{"compound": "monoclinic MnTa2Te6", "space_group": "C2/m, #12", "method": "r2SCAN+rVV10", "crystal density [g/cm^3]": 8.17, "ΔE vs. competing phases [meV/atom]": 20, "cohesive energy [eV atom⁻¹]": 4.31, "DOS at EF [per eV per atom]": 0.41}
{"compound": "rhombohedral CuCSeO3F3", "space_group": "R-3, #148", "method": "r2SCAN+rVV10", "crystal density [g/cm^3]": 3.55, "ΔE vs. competing phases [meV/atom]": 474, "cohesive energy [eV atom⁻¹]": 3.86}
{"compound": "Th4Ru7Sb6", "space_group": "Im-3m", "method": "r2SCAN+rVV10", "crystal density [g/cm^3]": 11.35, "ΔE vs. competing phases [meV/atom]": -46, "cohesive energy [eV atom⁻¹]": 5.92, "DOS at EF [per eV per atom]": 0.35}
{"compound": "tetragonal Ni5SbSe2", "space_group": "I4/mmm, #139", "method": "r2SCAN+rVV10", "crystal density [g/cm^3]": 7.81, "ΔE vs. competing phases [meV/atom]": -2, "cohesive energy [eV atom⁻¹]": 4.35, "DOS at EF [per eV per atom]": 0.66}
{"compound": "monoclinic Zn(C2H7ON4)(PO4)", "space_group": "P2_1/c, #14", "method": "r2SCAN+rVV10", "crystal density [g/cm^3]": 2.51, "ΔE vs. competing phases [meV/atom]": 14, "cohesive energy [eV atom⁻¹]": 4.52}
{"compound": "tetragonal Hf5Pt", "space_group": "P4/mmm, #123", "method": "r2SCAN+rVV10", "crystal density [g/cm^3]": 14.57, "ΔE vs. competing phases [meV/atom]": 76, "cohesive energy [eV atom⁻¹]": 6.93, "DOS at EF [per eV per atom]": 1.04}
{"compound": "orthorhombic Mg3Hf2In3", "space_group": "Pmmm, #47", "method": "DFT (r2SCAN)", "crystal density [g/cm^3]": 7.64, "ΔE vs. competing phases [meV/atom]": 5, "cohesive energy [eV atom⁻¹]": 3.32, "DOS at EF [per eV per atom]": 0.35}
{"compound": "Pd6Ag2S", "space_group": "Cmmm", "method": "hybrid DFT (HSE06)", "crystal density [g/cm^3]": 10.43, "ΔE vs. competing phases [meV/atom]": 104}
{"compound": "cubic LiPtGa2", "space_group": "Fm-3m, #225", "method": "DFT (r2SCAN)", "crystal density [g/cm^3]": 9.98, "ΔE vs. competing phases [meV/atom]": 14, "cohesive energy [eV atom⁻¹]": 3.89, "DOS at EF [per eV per atom]": 0.21}
{"compound": "AgSn3Te4", "space_group": "P2/c", "method": "r2SCAN+rVV10", "crystal density [g/cm^3]": 6.88, "ΔE vs. competing phases [meV/atom]": 18, "cohesive energy [eV atom⁻¹]": 3.18, "DOS at EF [per eV per atom]": 0.43}
{"compound": "monoclinic Al4GeO8", "space_group": "C2/m, #12", "measured": "Al4GeO8 (phase not stated): density = 3.63 g/cm³", "method": "DFT (r2SCAN)", "crystal density [g/cm^3]": 3.99, "ΔE vs. competing phases [meV/atom]": 16, "cohesive energy [eV atom⁻¹]": 6.11}
{"compound": "Ag2InBSe4", "space_group": "I-4", "method": "r2SCAN+rVV10", "crystal density [g/cm^3]": 5.90, "ΔE vs. competing phases [meV/atom]": 29, "cohesive energy [eV atom⁻¹]": 3.57}
{"compound": "β-TeO2", "space_group": "Pbca, #61", "measured": "density = 5.91 g/cm³ (tellurite); TeO2 (P41212): cohesive energy = 3.57 eV per atom (heats of formation)", "method": "r2SCAN+rVV10", "crystal density [g/cm^3]": 5.79, "ΔE vs. competing phases [meV/atom]": 6, "cohesive energy [eV atom⁻¹]": 3.83}
{"compound": "monoclinic SbB3O6", "space_group": "C2, #5", "method": "DFT (r2SCAN)", "crystal density [g/cm^3]": 3.76, "ΔE vs. competing phases [meV/atom]": -23, "cohesive energy [eV atom⁻¹]": 6.06}
{"compound": "orthorhombic SmFe2SiC", "space_group": "Cmcm, #63", "method": "DFT (r2SCAN)", "crystal density [g/cm^3]": 7.13, "ΔE vs. competing phases [meV/atom]": 7, "DOS at EF [per eV per atom]": 0.38}
{"compound": "SrGa2Se4", "space_group": "Cccm", "method": "DFT (r2SCAN)", "crystal density [g/cm^3]": 4.73, "ΔE vs. competing phases [meV/atom]": 6, "cohesive energy [eV atom⁻¹]": 3.75}
{"compound": "monoclinic Ag2InGaTe2Se2", "space_group": "C2, #5", "method": "r2SCAN+rVV10", "crystal density [g/cm^3]": 5.84, "ΔE vs. competing phases [meV/atom]": 23, "cohesive energy [eV atom⁻¹]": 3.18}
{"compound": "triclinic AgBi7Ge8Te20", "space_group": "P1, #1", "method": "r2SCAN+rVV10", "crystal density [g/cm^3]": 7.11, "ΔE vs. competing phases [meV/atom]": 57, "cohesive energy [eV atom⁻¹]": 3.00, "DOS at EF [per eV per atom]": 0.41}
{"compound": "AlB2-type TaB2", "space_group": "P6/mmm", "measured": "density = 12.6 g/cm³ (298 K)", "method": "DFT-LDA", "crystal density [g/cm^3]": 12.67, "ΔE vs. competing phases [meV/atom]": 29, "DOS at EF [per eV per atom]": 0.31}
{"compound": "B2 ScPt", "method": "DFT (r2SCAN)", "crystal density [g/cm^3]": 11.25, "cohesive energy [eV atom⁻¹]": 6.16, "DOS at EF [per eV per atom]": 0.543}
{"compound": "CuHg2AlSe4", "space_group": "I-4", "method": "r2SCAN+rVV10", "crystal density [g/cm^3]": 6.75, "ΔE vs. competing phases [meV/atom]": 7, "cohesive energy [eV atom⁻¹]": 3.00}
{"compound": "rhombohedral CdIn4Sb4S", "space_group": "R3m, #160", "method": "r2SCAN+rVV10", "crystal density [g/cm^3]": 5.50, "ΔE vs. competing phases [meV/atom]": 39, "cohesive energy [eV atom⁻¹]": 2.88}
{"compound": "tetragonal Ti2Pd9Tl", "space_group": "P4/mmm, #123", "method": "DFT (r2SCAN)", "crystal density [g/cm^3]": 11.33, "ΔE vs. competing phases [meV/atom]": -2, "cohesive energy [eV atom⁻¹]": 4.57, "DOS at EF [per eV per atom]": 0.29}
{"compound": "InN", "measured": "density = 6.78 g/cm³ (wurtzite), cohesive energy = 175 kcal/mol, or 3.79 eV per atom (wurtzite)", "method": "DFT (r2SCAN)", "crystal density [g/cm^3]": 6.86, "cohesive energy [eV atom⁻¹]": 3.69}